First-principles data

When Zr(NMe2)4 adsorbed on Ru(0001), with a full layer of H in fcc hollows (coverage 0.99 per nm², intact) is calculated with r2SCAN+rVV10 (remark: partly dissociated, with a bond stretched by over 18%; a bond of the surface opens), the shortest Zr(adsorbate)-Ru(surface) bond length is 3.17 Å, the shortest N(adsorbate)-H(surface) bond length is 1.03 Å, the largest Δd(Zr-N) on adsorption is 0.503 Å, the largest Δd(C-N) on adsorption is 0.028 Å and the largest Δd(C-H) on adsorption is -0.010 Å.